Calculated properties

formula & symmetry & system & functional & remark & defect formation enthalpy ΔH_f [eV] \\
\hline
tetragonal LaBi2O4I & No. 123 & neutral Xe_i center, 32-atom host supercell, chemical potentials taken from the elemental phases & hybrid DFT (HSE06) & doubtful: it includes the strain energy of another functional's geometry & 6.0 \\
Ca2FeSbO6 & P21/c & neutral Sb-on-Fe antisite, 40-atom cell, from the pure elements & DFT-PBEsol & not the ground state & 0.4 \\
MgHfFe4 & F-43m & neutral Hf-on-Mg antisite, 24-atom cell, from the pure elements & TM & doubtful: it includes the strain energy of another functional's geometry & -1.3 \\
Ra2MgSb2 & Ibam & neutral Mg vacancy, 30-atom cell, from the pure elements & DFT (LDA) & doubtful: it includes the strain energy of another functional's geometry & 2.1 \\